Simulation summary

r2SCAN+rVV10 gives the etch step (*O)2SiCl2 + HCl(g) + H2O(g) → (*O)SiCl3 + *OH + H2O(g) (HCl breaking the Si-O back bond, with H2O as the proton's relay) on (0001) face of alpha-quartz SiO₂ bearing 9.7 geminal silanols per square nanometer (1.44 nm² cell) (remark: this method missed its lab check on barriers; a lower path may exist) a transition-state energy (relative to the separated reactants) of 1.04 eV and a reverse barrier (from the adsorbed products) of 1.16 eV.